Simulation summary

* reaction of HF2⁻ with SiF3-CH2NH2 in water that breaks the Si-C bond (cluster model of an as-made or post-plasma low-k film), 3 additional explicit H₂O, etchant at 1 mol L⁻¹, associative reaction path: ωB97M-V/SMD//B3LYP-D4 (remark: this method missed its lab check) Gibbs energy of the first intermediate relative to the separated reactants (adduct, 25 °C) -67.5 kJ/mol, Gibbs energy of the second transition state relative to the separated reactants (Si-F forms, 25 °C) -42.0 kJ/mol, Gibbs energy of the second intermediate relative to the separated reactants (adduct, 25 °C) -82.6 kJ/mol, Gibbs energy of the third transition state relative to the separated reactants (Si-C breaks and 3 H transfers, 25 °C) 39.8 kJ/mol, Gibbs energy of the product complex relative to the separated reactants (25 °C) -180.8 kJ/mol
* hydrolytic cleavage of the Si-O bond in aqueous Si(CH3)2F-OSiH3 (a cluster representing a low-k OSG dielectric), associative route in pure H₂O, 3 explicit waters in addition to the reactants: ωB97M-V/C-PCM//B3LYP-D4 (remark: this method missed its lab check) Gibbs energy of the first intermediate relative to the separated reactants (adduct, 25 °C) 98.1 kJ/mol, Gibbs energy of the second intermediate relative to the separated reactants (adduct, 25 °C) 104.4 kJ/mol
* the aqueous cleavage of the Ga-P bond of GaCl2(H2O)-PH2 (a cluster model of GaP) by HCl, 3 further explicit waters, etchant at 1 mol/L, its parts already together, a path on which the metal first binds the new group: ωB97M-V/SMD//B3LYP-D4 (remark: this method missed its lab check; includes the metal's uptake of water; the metal may hold too few waters) Gibbs energy of the first intermediate relative to the separated reactants (with the bond whole and no new group other than water on the metal, 25 °C) -10.2 kJ/mol
* reaction of the WO3 model cluster WO2(OH)-OWO2OH with HF2⁻ and NH4⁺ in water that breaks the W–O bond, 3 extra explicit H2O, [preassociated etchant] = 1 M, via initial coordination of the entering group to the metal: ωB97M-V/SMD//B3LYP-D4 (remark: this method missed its lab check; includes the metal's uptake of water; the metal may hold too few waters; forms with a further bridge, which can be much lower, were left out) Gibbs energy of the first intermediate relative to the separated reactants (with the bond whole and a new group other than water on the metal, 25 °C) -72.9 kJ/mol, Gibbs energy of the second transition state relative to the separated reactants (W-F forms and H transfer, 25 °C) -48.3 kJ/mol, Gibbs energy of the second intermediate relative to the separated reactants (with the bond whole and a new group other than water on the metal, 25 °C) -106.6 kJ/mol, Gibbs energy of the product complex relative to the separated reactants (25 °C) -71.3 kJ/mol
* reaction SiF3-SiH2PH2 + HF2⁻ in water that cleaves the Si-Si bond (cluster model of P-doped silicon), 3 additional explicit H₂O, etchant at 1 mol L⁻¹, associative reaction path: PBE0-D3(BJ)/SMD//B3LYP-D4 (remark: this method missed its lab check) Gibbs energy of the first intermediate relative to the separated reactants (adduct, 25 °C) -13.2 kJ/mol, Gibbs energy of the second transition state relative to the separated reactants (Si-F forms and H transfer, 25 °C) 12.1 kJ/mol, Gibbs energy of the second intermediate relative to the separated reactants (adduct, 25 °C) 0.9 kJ/mol, Gibbs energy of the third transition state relative to the separated reactants (Si-Si breaks, 25 °C) 45.2 kJ/mol, Gibbs energy of the third intermediate relative to the separated reactants (with the bond broken and a new group on the center, 25 °C) 25.9 kJ/mol, Gibbs energy of the product complex relative to the separated reactants (25 °C) -121.9 kJ/mol
* wet-etch step in which aqueous HF2⁻ breaks the Si-O bond of the SiO2 cluster model SiF3-OSi(OH)F2, 3 additional explicit H₂O, etchant at 1 mol L⁻¹, associative reaction path: PBE0-D3(BJ)/SMD//B3LYP-D4 (remark: this method missed its lab check) Gibbs energy of the first intermediate relative to the separated reactants (adduct, 25 °C) -44.6 kJ/mol
* Si-Sn bond oxidation in an aqueous medium with HO2⁻ as the oxidant (SiGeSn represented by a SiH3-SnH3 cluster), 1 M etchant, +3 explicit H2O, multi-step oxidation: LC-ωPBE-D3(BJ)/SMD//B3LYP-D4 (remark: this method missed its lab check) Gibbs energy of the first intermediate relative to the separated reactants (adduct, 25 °C) 27.3 kJ/mol, Gibbs energy of the second intermediate relative to the separated reactants (with the bond broken and a new group on the center, 25 °C) 15.7 kJ/mol, Gibbs energy of the third transition state relative to the separated reactants (Sn-O forms and O-O breaks, 25 °C) 64.7 kJ/mol
* the aqueous oxidation of the Ge-Sn bond of GeF3-SnH3 (a cluster model of GeSn) by H2O2, 3 further explicit waters, etchant at 1 mol/L, multistep oxidation: PBE0-D3(BJ)/SMD//B3LYP-D4 (remark: this method missed its lab check) Gibbs energy of the first intermediate relative to the separated reactants (adduct, 25 °C) 30.9 kJ/mol, Gibbs energy of the second transition state relative to the separated reactants (Sn-O forms, Ge-Sn breaks and Ge-O breaks, 25 °C) 79.4 kJ/mol, Gibbs energy of the second intermediate relative to the separated reactants (with the bond broken and nothing in its place, 25 °C) 31.3 kJ/mol, Gibbs energy of the third transition state relative to the separated reactants (Sn-O forms and Sn-O breaks, 25 °C) 72.0 kJ/mol, Gibbs energy of the third intermediate relative to the separated reactants (with the bond broken and nothing in its place, 25 °C) 44.8 kJ/mol
* aqueous cleavage of the Si-N bond of SiCl(OH)2-NHSiH3 (a cluster model of nitride with leftover Cl) by F⁻, 3 additional explicit H₂O, etchant at 1 mol L⁻¹, associative reaction path: PBE0-D3(BJ)/SMD//B3LYP-D4 (remark: this method missed its lab check) Gibbs energy of the first intermediate relative to the separated reactants (adduct, 25 °C) -8.7 kJ/mol, Gibbs energy of the second transition state relative to the separated reactants (H transfer, 25 °C) 55.7 kJ/mol, Gibbs energy of the second intermediate relative to the separated reactants (adduct, 25 °C) 50.6 kJ/mol, Gibbs energy of the third transition state relative to the separated reactants (Si-N breaks, 25 °C) 61.4 kJ/mol
* cleavage of the Si–Si bond in the Si cluster model SiF3-SiH(SiH3)2 by aqueous OH⁻, 3 additional explicit H₂O, etchant at 1 mol L⁻¹, associative reaction path: LC-ωPBE-D3(BJ)/SMD//B3LYP-D4 (remark: this method missed its lab check) Gibbs energy of the first intermediate relative to the separated reactants (adduct, 25 °C) -71.3 kJ/mol, Gibbs energy of the second transition state relative to the separated reactants (Si-Si breaks, 25 °C) -0.4 kJ/mol, Gibbs energy of the second intermediate relative to the separated reactants (with the bond broken and a new group on the center, 25 °C) -16.8 kJ/mol, Gibbs energy of the third intermediate relative to the separated reactants (with the bond broken and a new group on the center, 25 °C) -0.7 kJ/mol, Gibbs energy of the product complex relative to the separated reactants (25 °C) -158.7 kJ/mol